PBE+D3(BJ) run on NaLiCl2 [P4/mmm, #123] (remark: doubtful: the cell and its end members may not have kept one structure) finished: ΔH_mix relative to NaCl (Fm-3m) and LiCl (Fm-3m) = 41.96 meV atom⁻¹